Compound & Symmetry & Case & Functional & Quadrupole coupling eQVzz/h of ²⁷Al [MHz] & Net spin on the atom (in its Voronoi cell) [electrons] \\
\hline
wurtzite AlN & P63mc & B on Al's site next to interstitial N, charge 0, spin 1/2, about Cs symmetry, nucleus: Al with 4 N at 1.88 to 1.91 Å, 4.21 Å from the atom with the most spin, mean of 2 alike & DD-PBE0 on HSE06 geometries & 1.70 & 0.003 \\
alpha-Al2O3 & No. 167 & Ni_i defect, charge +2, spin 1, about S6 symmetry, nucleus: Al with 6 O at 1.82 to 1.98 Å and 1 Ni at 2.24 Å, 2.24 Å from the atom with the most spin, mean of 2 alike & DD-PBE0 on HSE06 geometries & -1.94 & -0.006 \\